DD-r2SCANH predicts that triclinic C16H11ISe [No. 1] has a calculated minimum direct energy gap of 2.777 eV.
rVV10+SOC gives monoclinic VPtS2Se2 [No. 6] a net magnetization of 0.16 Bohr magnetons per atom.
r2SCAN+rVV10 predicts that MgC2 [P42/mnm] has a volume per atom of 12.6 A^3/atom.
DFT (PBEsol) gives orthorhombic BaIrBi2 [No. 63] a density ρ of 10.59 g/cm³, an average nearest-neighbor distance ⟨d_NN⟩ of 2.912 Å, an a of 4.892 Å, a b-axis length of 19.21 Å, a length of lattice vector c of 4.987 Å and an avg. NN distance at the Ir site (5 neighbors) of 2.736 Å.
vdW-DF-C09 gives Ga4SnSb2Se [I-42m] a volume per atom of 28.4 A^3/atom.
DFT (PBEsol) predicts that trigonal Pb3Sn3S2Se4 [No. 164] has a bulk modulus B of 57 GPa.
r2SCAN+SOC predicts that Mg4Sn3 [Immm] (at 2 GPa) has a density of states N(E) averaged over approximately E_F ± 0.2 eV of 0.360 states/eV per atom.
MS0 predicts that tetragonal ScTi4Al5 [No. 123] (same cell size and shape as ScTi4In5) has a calculated E_gap of 0.00 eV.